Task: estimate the r2SCAN+rVV10 result for a surface O atom (bonded to 3 Hf, and to Ru of the adsorbate; 1.3 Å below the adsorbate-free surface's top heavy atom) beside intact adsorbed RuO4 on hydroxylated monoclinic HfO2(-111) surface (2.3 terminal OH/nm², 2.3 bridging OH/nm²) (at a coverage of 0.76/nm²).
Answer: smallest bonded O–Hf distance 2.22 Å, distance from O to its farthest bonded Hf neighbor 2.29 Å and r(O_surf–Ru_ads) 2.14 Å